* hexagonal C2 Ga1 Hf4 (space group P63/mmc, No. 194): r2SCAN calculated energy gap 0.00 eV
* ScOBr on WSe2: HSE06 with r2SCAN's spin-orbit shift calculated energy gap of the bottom layer 1.72 eV, calculated energy gap of the top layer 4.83 eV
* rhombohedral RbSmSe2 (11-20) with a tetragonal Ta4N5 (100) overlayer: r2SCAN+rVV10 with HSE06 band edges (remark: this method failed a lab check: a barrier's change between two metals on one substrate; 4f levels left out) E_c − E_F at the interface 0.261 eV, E_F − E_v at the interface 2.25 eV
* cubic GaP (100)/orthorhombic BaCO3 (101) junction: r2SCAN+rVV10 work of separation (WoS) 0.721 J m⁻², shortest nearest-neighbour distance across the interface 1.99 Å, interfacial dipole 2.25 eV
* trigonal HfS2 (0001) with a cubic LiZn (111) overlayer: r2SCAN+rVV10 with HSE06 band edges (remark: this method failed a lab check: a barrier's change between two metals on one substrate) E_c − E_F at the interface 0.223 eV, E_F − E_v at the interface 1.62 eV
* Pm-3m LaCd(100) on P21/c HfO2(10-1): r2SCAN+rVV10 with HSE06 band edges (remark: this method failed a lab check: a barrier's change between two metals on one substrate) E_c − E_F at the interface 1.01 eV, E_F − E_v at the interface 4.65 eV
* Pt3Cd on amorphous HfSiO4: r2SCAN (remark: a learned potential made the glass; this method failed a lab check: effective work function on HfO₂) EWF 4.74 eV
* CaCu6Ge2 (space group P4/mmm), (113) surface: r2SCAN electron work function 4.19 eV
* cubic LaPd3 (100)/orthorhombic Rb2S5 (001) junction: r2SCAN+rVV10 shortest nearest-neighbour distance across the interface 2.29 Å, interfacial dipole -0.485 eV
* trigonal CaMg2Bi2 (10-11)/cubic BaS (100) junction: r2SCAN+rVV10 work of separation (WoS) 0.650 J m⁻², shortest nearest-neighbour distance across the interface 2.47 Å, interfacial dipole 1.42 eV
* loellingite FeAs2 (101)/cubic InP (100): r2SCAN+rVV10 with HSE06 band edges barrier height for holes going from the film to the substrate 0.442 eV, barrier height for electrons going from the substrate to the film 0.384 eV
* trigonal AlPO4 (0001)/palmierite-type Sr3V2O8 (0001): r2SCAN+rVV10 with HSE06 band edges barrier height for holes going from the film to the substrate -0.569 eV, barrier height for electrons going from the substrate to the film 2.04 eV
* orthorhombic NdRhO3 (100) with a cubic La (110) overlayer: r2SCAN+rVV10 with HSE06 band edges (remark: this method failed a lab check: a barrier's change between two metals on one substrate; 4f levels left out) E_c − E_F at the interface 0.700 eV, E_F − E_v at the interface 1.56 eV
* hexagonal WSe2 (0001)/rhombohedral BaSiF6 (11-20): r2SCAN+rVV10 with HSE06 band edges barrier height for holes going from the film to the substrate 5.37 eV, barrier height for electrons going from the substrate to the film -3.53 eV
* antifluorite Na2O (110)/cubic GaP (110): r2SCAN+rVV10 with HSE06 band edges barrier height for holes going from the film to the substrate -2.65 eV, barrier height for electrons going from the substrate to the film -1.27 eV
* Pmn21 WTe2(001) on Pm-3m PbTiO3(110): r2SCAN+rVV10 shortest nearest-neighbour distance across the interface 2.94 Å, interfacial dipole -0.155 eV
* Fm-3m Pt(110) on R-3m PtTe(0001): r2SCAN+rVV10 work of separation (WoS) 2.19 J m⁻², shortest nearest-neighbour distance across the interface 2.48 Å, Φ(film) − Φ(substrate) 0.661 eV
* CoAl on a Si (100) substrate: r2SCAN with HSE06 band edges (remark: this method failed a lab check: a barrier's change between two nitrides or other such compounds on Si or Ge) E_c − E_F at the interface 0.595 eV, E_F − E_v at the interface 0.524 eV
* cubic KHgF3 (100)/tetragonal GeO2 (100) junction: r2SCAN+rVV10 work of separation (WoS) 1.08 J m⁻², shortest nearest-neighbour distance across the interface 1.77 Å, interfacial dipole -0.955 eV
* orthorhombic Ba1 Cu2 Ge1 (0 1 2) (space group Pmmn, No. 59): r2SCAN electron work function 3.17 eV
* defect chalcopyrite ZnAl2Te4 (100)/hexagonal InGaO3 (11-20): r2SCAN+rVV10 with HSE06 band edges barrier height for holes going from the film to the substrate 0.729 eV, barrier height for electrons going from the substrate to the film -0.371 eV
* fcc Ag (100)/tetragonal LaOBr (001) junction, coincidence cell 2: r2SCAN+rVV10 (remark: this method failed a lab check: work of separation) work of separation (WoS) 0.378 J m⁻²
* hexagonal CdS (11-20) with a cubic TiRu (100) overlayer: r2SCAN+rVV10 with HSE06 band edges (remark: this method failed a lab check: a barrier's change between two metals on one substrate) E_c − E_F at the interface 0.386 eV, E_F − E_v at the interface 1.81 eV
* TiW (space group Cmmm), (110) surface: r2SCAN electron work function 4.26 eV
* trigonal PtSe2 (0001)/orthorhombic Bi2O2S (110) junction: r2SCAN+rVV10 (remark: this method failed a lab check: work of separation) work of separation (WoS) 0.339 J m⁻²
* monoclinic BiSe2 (100)/tetragonal SrHCl (001): r2SCAN+rVV10 with HSE06 band edges barrier height for holes going from the film to the substrate 0.739 eV, barrier height for electrons going from the substrate to the film -3.36 eV
* hexagonal TaB2 (10-11)/fcc Cu (110) junction: r2SCAN+rVV10 work of separation (WoS) 2.92 J m⁻², shortest nearest-neighbour distance across the interface 1.96 Å, Φ(film) − Φ(substrate) -0.0177 eV
* Pnma SnS(100) on R-3m Ba2PCl(0001): r2SCAN+rVV10 work of separation (WoS) 0.238 J m⁻², shortest nearest-neighbour distance across the interface 3.15 Å, interfacial dipole -0.0378 eV
* F-43m ZnSe(110) on Pnma YScO3(100), fit 2: r2SCAN+rVV10 work of separation (WoS) 1.16 J m⁻², shortest nearest-neighbour distance across the interface 1.97 Å, interfacial dipole 1.12 eV
* ZrS2 on ZrSeS: r2SCAN+rVV10 with HSE06 band edges barrier height for electrons going from the bottom layer to the top layer -0.138 eV
* cubic BeSe (110) with a hexagonal Pd2Si (10-10) overlayer: r2SCAN+rVV10 with HSE06 band edges (remark: this method failed a lab check: a barrier's change between two metals on one substrate) E_c − E_F at the interface 1.68 eV, E_F − E_v at the interface 1.66 eV
* trigonal CaCd2P2 (0001)/trigonal SrMg2N2 (0001): r2SCAN+rVV10 with HSE06 band edges barrier height for holes going from the film to the substrate 0.821 eV, barrier height for electrons going from the substrate to the film -0.506 eV